Computed values

When the band of the Si-O stretch of O bonded to Hf and Si (one mode per cell) at the reacting site before the step O-H* + O-HfCl3* → (O)2HfCl2* + HCl (earlier: HfCl4 binds at O-H and loses Cl as HCl) on amorphous SiO2 with 4.1 OH per nm² (1.5 nm² cell) is calculated with PBEsol (remark: not checked against measurements; one small patch, and a learned potential made the glass; rough, from few k-points), the in-plane infrared intensity I$_{x}$ + I$_{y}$ per cell is 510 km/mol.

We ran r2SCAN+rVV10 on the band of the wag of CH2 bonded to C and Zn (mixed with the rock of CH3 bonded to C; one mode per cell) at the reacting site after the step O-H* + ZnEt2 → O-ZnEt* + C2H6 on amorphous InGaZnO4 with 6.9 OH per nm² (1.2 nm² cell) (remark: not checked against measurements; one small patch, and a learned potential made the glass; noisy force constants; the product may have lower forms) and found that its infrared intensity per cell for polarization perpendicular to the surface is 11 km/mol.